Simulation summary

Y₂Sc₃Si₄ in P2₁/c | r2SCAN | Im ε_inter at ħω = 3 eV 11 | Im ε_inter at ħω = 5 eV 10
Sc₂AuN in Cmcm | r2SCAN | average volume per atom 16 Å3/atom
TlCuMnSe₂ in I4̄m2 | r2SCAN | mean local plus induced spin moment per Mn atom 4.79 μ_B
FeNiCu in P4/nmm | r2SCAN | average Bader volume of Fe 11.2 Å3 | average Bader volume of Ni 11.4 Å3 | average Bader volume of Cu 11.1 Å3
Pd₃Au₂In₃ in P6₃/mcm | r2SCAN | Fermi-level DOS including spin-orbit effects 0.41 per eV per atom
Ir₅CuGa₆ in P2/m | r2SCAN | D(EF) 0.25 per eV per atom
Nb6Ru5Cu in Immm | r2SCAN | Nb 4d PDOS per atom integrated over occupied states 4.1 | occupied Nb 4d band centre relative to EF -2.94 eV | Ru 4d PDOS per atom integrated over occupied states 7.3 | occupied Ru 4d band centre relative to EF -3.11 eV | Cu 3d PDOS per atom integrated over occupied states 9.6 | occupied Cu 3d band centre relative to EF -3.51 eV
CaAuSb in P63mc | r2SCAN | D(EF) 0.024 per eV per atom